Calculated properties

Within r2SCANh, CuMg30AlTi8N32 [P1] is found to have a calculated band gap of 1.91 eV.
RbKBa4O5 [P2/m] was studied in DFT-HSE06, where its calculated band gap equals 2.62 eV.
Within DFT-HSE06, La12AgIr5O36 [P-1] is found to have a calculated band gap of 0.00 eV.
Within DFT-r2SCAN, NbRh<sub>3</sub>Pd<sub>2</sub> [P-3m1] is found to have a calculated band gap of 0.00 eV.
Within DFT-HSE06, Rb<sub>7</sub>LiPb<sub>8</sub>O<sub>12</sub> [P1] is found to have a calculated band gap of 2.56 eV.
Li<sub>2</sub>CaSiO<sub>4</sub> [I-42m] was studied in r2SCAN+rVV10, where its calculated band gap equals 6.21 eV.
Ga<sub>4</sub>Sb<sub>3</sub>As [Pmn2<sub>1</sub>] (start: r²SCAN) was studied in GW (G0W0 from r2SCAN), where its calculated band gap equals 0.76 eV. As measured, GaAs0.25Sb0.75 (alloy, F-43m) has a band gap of 0.68 eV (polycrystal, 300 K, optical).
Ca25NiS24 [Immm] was studied in DFT-r2SCAN, where its calculated band gap equals 0.70 eV.
Within DFT-HSE06, La2YbAlBr3 [P4/mmm] is found to have a calculated band gap of 0.00 eV.
Ni<sub>5</sub>Ta<sub>11</sub>O<sub>32</sub> [Cmmm] was studied in DFT-r2SCAN, where its calculated band gap equals 0.00 eV.
Within DFT-r2SCAN, Pd5Bi [P-3m1] is found to have a calculated band gap of 0.00 eV.
Within DFT-HSE06, Gd<sub>8</sub>V<sub>7</sub>O<sub>24</sub> [P-1] is found to have a calculated band gap of 0.67 eV.
Within DFT-r2SCAN, SrMg<sub>2</sub>B<sub>30</sub>C<sub>6</sub>N<sub>24</sub> [P-3] is found to have a calculated band gap of 0.51 eV.
Gd<sub>24</sub>Ga<sub>8</sub>O<sub>47</sub> [Pm] was studied in DFT-HSE06, where its calculated band gap equals 3.56 eV.
HfZrN<sub>2</sub> [P4/mmm] was studied in DFT-r2SCAN, where its calculated band gap equals 0.00 eV.
Within DFT-r2SCAN, SbB<sub>3</sub>O<sub>6</sub> [P2<sub>1</sub>3] is found to have a calculated band gap of 5.58 eV.
Within DFT-r2SCAN, Al<sub>4</sub>O<sub>3</sub>(AsO<sub>4</sub>)<sub>2</sub> [P-1] is found to have a calculated band gap of 3.60 eV.
Cu9O10 [P-1] was studied in r2SCAN+U+rVV10, where its calculated band gap equals 0.50 eV.
Within r2SCAN+rVV10, UB<sub>6</sub>O<sub>12</sub> [R-3] is found to have a calculated band gap of 2.48 eV.
Within DFT-r2SCAN, Sc2Mo3O12 [P2/c] is found to have a calculated band gap of 3.04 eV.
Hf<sub>2</sub>OsTl [P4/mmm] was studied in DFT-r2SCAN, where its calculated band gap equals 0.00 eV.
Within DFT-r2SCAN, NbCuAg [Cmme] is found to have a calculated band gap of 0.00 eV.
Within r2SCAN+rVV10, In<sub>6</sub>Al<sub>6</sub>SbAs<sub>11</sub> [P222<sub>1</sub>] is found to have a calculated band gap of 0.80 eV.
Within DFT-r2SCAN, SrBe<sub>4</sub>O<sub>5</sub> [Pnna] is found to have a calculated band gap of 5.17 eV.